At the HLE17 level, the (100) surface plane of Si2GeSn (Ama2) (6.0 Å film, hydrogen-capped) shows a CBM depth below vacuum of 4.34 eV.